Computed values

B2 PrHg(110)/B3 BeTe(110)
functional: r²SCAN+rVV10
remark: this method failed a lab check: work of separation
work of separation: 1.17 J/m²

P-6m2 WC(11-20) on P-3m1 CaCd2P2(10-11), fit 4
functional: r²SCAN+rVV10
remark: this method failed a lab check: work of separation
work of separation: 1.79 J/m²

rhombohedral RbTbS₂(0001)/rhombohedral Al₂O₃(0001)
functional: r²SCAN+rVV10
work of separation: 0.479 J/m²
shortest distance across: 2.51 Å
interface dipole: -2.71 eV

t-HfO₂(001)/rhombohedral MgTiO₃(101̄4), lattice match 3
functional: r²SCAN+rVV10 with HSE06 band edges
valence offset (film less substrate): -0.382 eV
conduction offset (film less substrate): 0.656 eV

hexagonal N₂ScTa [P6₃/mmc]
functional: r2SCAN meta-GGA
magnetic moment: 0.00 μB per atom

tetragonal YSi₂(001)/tetragonal Cu₂CdGeSe₄(001)
functional: r²SCAN+rVV10
shortest distance across: 2.35 Å
interface dipole: 0.105 eV

AlAsP (25% P)/AlAs heterojunction, (001) orientation, at the in-plane lattice constant of GaAs
functional: HSE06 + spin-orbit coupling
electron barrier from the first layer into the second: 0.121 eV
hole barrier from the first layer into the second: -0.0903 eV
calculated first layer's gap: 1.94 eV
calculated second layer's gap: 1.97 eV

cubic KCl(100)/trigonal CaMg₂Sb₂(101̄1)
functional: r²SCAN+rVV10 with HSE06 band edges
valence offset (film less substrate): -4.83 eV
conduction offset (film less substrate): 0.587 eV

Fdd2 Y3Ge5(001) on Pnma Sb2Se3(100)
functional: r²SCAN+rVV10
remark: this method failed a lab check: work of separation
work of separation: 0.467 J/m²

hexagonal HfMoP [P6̄2m], partner: Zn(0001), face: (2 0 1)
functional: a learned potential, on a structure that it relaxed and DFT didn't
work of adhesion to Zn(0001) by a learned potential, on a structure that it relaxed and DFT didn't: 2.72 J/m²
wetting ratio with Zn(0001) by a learned potential, on a structure that it relaxed and DFT didn't: 2.263

rhombohedral KYS₂(101̄4)/hexagonal MoSe₂(0001)
functional: r²SCAN+rVV10 with HSE06 band edges
valence offset (film less substrate): -0.256 eV
conduction offset (film less substrate): 1.59 eV

I41/amd Mo2N(100) on F-43m ZnS(110)
functional: r²SCAN+rVV10
shortest distance across: 2.35 Å
interface dipole: -0.530 eV